Calculated properties

1. Mg2NbNi2As3 (magnesium niobium nickel arsenide) (space group Imm2): r2SCAN theoretical density 6.07 g/cm^3, energy relative to competing phases 88 meV atom⁻¹, cohesive energy per atom 3.99 eV atom⁻¹, electronic density of states at the Fermi level N(EF) 0.24 per eV per atom
2. Cu2FeSiSe4 (space group I-42m): r2SCAN formation energy per atom -0.37 eV atom⁻¹
3. EuZn intermetallic (space group Pm-3m): PBE theoretical density 6.92 g/cm^3, energy relative to competing phases -41 meV atom⁻¹, cohesive energy per atom 1.83 eV atom⁻¹, electronic density of states at the Fermi level N(EF) 0.85 per eV per atom
4. SrNiAl4 intermetallic (space group Cmcm): r2SCAN magnetization M 0.00 μ_B/atom
5. Cr4ReB5 (space group Cmcm): PBE calculated Eg 0.00 eV
6. KAuTe (potassium gold telluride) (space group Cmcm): rev-vdW-DF2 magnetization M 0.00 μ_B/atom
7. CoMo2N3 (cobalt molybdenum nitride) (space group P-31m): r2SCAN theoretical density 8.37 g/cm^3, energy relative to competing phases 50 meV atom⁻¹, cohesive energy per atom 5.46 eV atom⁻¹, electronic density of states at the Fermi level N(EF) 0.24 per eV per atom
8. yttrium carbodiimide (Y2(CN2)3) (space group C2/m): PBE theoretical density 2.69 g/cm^3, energy relative to competing phases 7 meV atom⁻¹, cohesive energy per atom 6.57 eV atom⁻¹
9. calcium hydride (CaH2) (space group Fm-3m): r²SCAN+rVV10 theoretical density 1.78 g/cm^3, energy relative to competing phases 34 meV atom⁻¹, cohesive energy per atom 2.96 eV atom⁻¹ [experimental value: CaH2 (Pnma): cohesive energy 2.75 eV per atom; CaH2 (distorted PbCl2 type, Pnma): density 1.9 g/cm³]
10. Na2C3O7 (space group C2): r2SCAN formation energy per atom -1.58 eV atom⁻¹
11. MoRe2Te4 (molybdenum rhenium telluride) (space group P-1): PBE magnetization M 0.00 μ_B/atom
12. Ba4AsF11 (space group I4): HSE06 cell volume per atom 17.4 Å3/atom